gaseous Rh(hfac)(CO)⁻, doublet, anion of: carbonyl(hexafluoroacetylacetonato)rhodium / ωB97X-D3(BJ) / minimum center–ligand bond length r(Rh–O): 2.172 Å / longest center-to-ligand Rh–O distance: 2.370 Å / Rh–C distance (center to ligand): 1.800 Å / narrowest C–Rh–O angle: 107 ° / θ_max(C–Rh–O): 171 ° / θ(O–Rh–O): 82 °
gaseous Rh(OAc)3⁻, doublet, anion of: tris(acetato)rhodium / ωB97X-D3(BJ) / minimum center–ligand bond length r(Rh–O): 2.036 Å / longest center-to-ligand Rh–O distance: 2.687 Å / O-Rh-O bond angle (min.): 54 ° / largest ∠O–Rh–O: 167 °
gaseous Rh(OAc)2⁺, singlet, cation of: bis(acetato)rhodium / ωB97X-D3(BJ) (remark: a ground state's spin is unsure) / minimum center–ligand bond length r(Rh–O): 1.928 Å / longest center-to-ligand Rh–O distance: 2.021 Å / O-Rh-O bond angle (min.): 65 ° / largest ∠O–Rh–O: 169 °
gaseous Rh(hfac)(C2H4), name: (ethylene)(hexafluoroacetylacetonato)rhodium / ωB97X-D3(BJ) / minimum center–ligand bond length r(Rh–O): 1.969 Å / longest center-to-ligand Rh–O distance: 2.036 Å / Rh–C distance (center to ligand): 2.096 Å / smallest C2H4-Rh-O angle: 91 degrees / largest C2H4-Rh-O angle: 176 degrees / θ(O–Rh–O): 93 °
gaseous Rh(O2CH)3⁻, doublet, anion of: tris(formato)rhodium / ωB97X-D3(BJ) / minimum center–ligand bond length r(Rh–O): 2.033 Å / longest center-to-ligand Rh–O distance: 2.734 Å / O-Rh-O bond angle (min.): 54 ° / largest ∠O–Rh–O: 167 °